Calculated properties

| crystal | symmetry | functional | bulk modulus [GPa] |
|---|---|---|---|
| W2MgCdO8 | P2 | SevenNet-0 (machine-learned potential) | 122 |